{"formula": "PtIn2", "sg": "I4/mcm", "case": "on the lattice of PtTl2", "xc": "r2SCAN", "G_VRH [GPa]": 21.71, "Young's modulus E in the Hill approximation [GPa]": 57.50, "c11 [GPa]": 91.87, "c12 [GPa]": 34.28, "c13 [GPa]": 25.40, "c33 [GPa]": 143.8}
{"formula": "ordered AlP0.5Sb0.5", "sg": "P-4m2", "xc": "SevenNet-0 (machine-learned potential)", "G_VRH [GPa]": 24.54, "Young's modulus E in the Hill approximation [GPa]": 65.72, "c11 [GPa]": 102.5, "c12 [GPa]": 40.58, "c13 [GPa]": 56.69, "c33 [GPa]": 101.9}
{"formula": "Mg3Hg5S7Se", "sg": "P3m1", "xc": "MACE-MPA-0 (machine-learned potential)", "G_VRH [GPa]": 15.27, "Young's modulus E in the Hill approximation [GPa]": 41.53, "c11 [GPa]": 72.05, "c12 [GPa]": 43.04, "c13 [GPa]": 33.88, "c33 [GPa]": 79.18}
{"formula": "CdSb4Te7", "sg": "P-3m1", "xc": "rVV10", "remark": "doubtful", "G_VRH [GPa]": 16.41, "Young's modulus E in the Hill approximation [GPa]": 42.99, "c11 [GPa]": 67.17, "c12 [GPa]": 26.67, "c13 [GPa]": 27.59, "c33 [GPa]": 46.51}
{"formula": "zinc-blende Si0.5Ge0.5", "sg": "F-43m", "xc": "GFN1-xTB (tight binding)", "G_VRH [GPa]": 38.92, "Young's modulus E in the Hill approximation [GPa]": 99.78, "c11 [GPa]": 114.1, "c12 [GPa]": 57.39, "c44 [GPa]": 48.09}
{"formula": "ordered Al0.5Ga0.5N", "sg": "R-3m", "xc": "PBE", "G_VRH [GPa]": 163.2, "Young's modulus E in the Hill approximation [GPa]": 396.2, "c11 [GPa]": 513.9, "c12 [GPa]": 114.0, "c13 [GPa]": 65.99}
{"formula": "Sc3In2AlN6", "sg": "P3m1", "xc": "PET-MAD-S 1.6 (machine-learned potential)", "G_VRH [GPa]": 52.86, "Young's modulus E in the Hill approximation [GPa]": 141.4, "c11 [GPa]": 226.6, "c12 [GPa]": 113.2, "c13 [GPa]": 114.5, "c33 [GPa]": 178.2}
{"formula": "In3PAsSb", "sg": "Imm2", "xc": "revPBE+D3(BJ)", "G_VRH [GPa]": 23.97, "Young's modulus E in the Hill approximation [GPa]": 62.77, "Poisson's ratio (Hill)": 0.309, "estimated Vickers hardness (empirical correlation) [GPa]": 3.620, "longitudinal sound velocity vl (polycrystalline) [km/s]": 4.024, "transverse sound velocity vt of the polycrystalline aggregate [km/s]": 2.115}
{"formula": "Ga4Te2SeS", "sg": "Pm", "xc": "MACE-MPA-0+D3(BJ) (machine-learned potential)", "G_VRH [GPa]": 20.48, "Young's modulus E in the Hill approximation [GPa]": 51.40, "Poisson's ratio (Hill)": 0.255, "longitudinal sound velocity vl (polycrystalline) [km/s]": 3.485, "transverse sound velocity vt of the polycrystalline aggregate [km/s]": 2.000, "Debye temperature from elastic constants [K]": 222.8}
{"formula": "Cu3PAs", "sg": "Cmme", "xc": "PET-MAD-S 1.6 (machine-learned potential)", "G_VRH [GPa]": 27.91, "Young's modulus E in the Hill approximation [GPa]": 76.63}
{"formula": "LaZrTaO6", "sg": "P312", "xc": "PET-OMat-S (machine-learned potential)", "G_VRH [GPa]": 53.71, "Young's modulus E in the Hill approximation [GPa]": 141.9, "c11 [GPa]": 256.4, "c12 [GPa]": 129.5, "c13 [GPa]": 87.31, "c33 [GPa]": 143.8}
{"formula": "ordered In0.5Al0.5Sb", "sg": "R3m", "case": "fixed GaAlSb2 cell", "xc": "PET-OMAD-S (machine-learned potential)", "G_VRH [GPa]": 21.89, "Young's modulus E in the Hill approximation [GPa]": 59.31, "c11 [GPa]": 102.5, "c12 [GPa]": 52.35, "c13 [GPa]": 47.90, "c33 [GPa]": 112.3}
{"formula": "MnFePtPd", "sg": "Pmmm", "xc": "SevenNet-l3i5 (machine-learned potential)", "G_VRH [GPa]": 45.31, "Young's modulus E in the Hill approximation [GPa]": 122.5, "max. Γ phonon freq. (computed cell) [cm^-1]": 258.7, "Poisson's ratio (Hill)": 0.352, "longitudinal sound velocity vl (polycrystalline) [km/s]": 4.097, "transverse sound velocity vt of the polycrystalline aggregate [km/s]": 1.959}
{"formula": "VMoSi4", "sg": "F222", "xc": "MACE-MPA-0 (machine-learned potential)", "G_VRH [GPa]": 157.7, "Young's modulus E in the Hill approximation [GPa]": 381.0}
{"formula": "B2 YMg", "sg": "Pm-3m", "xc": "PET-OMAD-S (machine-learned potential)", "G_VRH [GPa]": 21.33, "Young's modulus E in the Hill approximation [GPa]": 54.47, "c11 [GPa]": 51.40, "c12 [GPa]": 35.32, "c44 [GPa]": 39.99, "Poisson's ratio (Hill)": 0.277, "lab value": "shear modulus = 26.8 GPa (Voigt average from measured stiffnesses), C11 = 53.3 GPa, C12 = 36.4 GPa, C44 = 39 GPa"}
{"formula": "PbC3", "sg": "P-4m2", "case": "fixed GeC3 cell", "xc": "PET-OMAD-S (machine-learned potential)", "G_VRH [GPa]": 90.00, "Young's modulus E in the Hill approximation [GPa]": 253.8, "c11 [GPa]": 581.3, "c12 [GPa]": 420.1, "c13 [GPa]": 423.6, "c33 [GPa]": 530.4}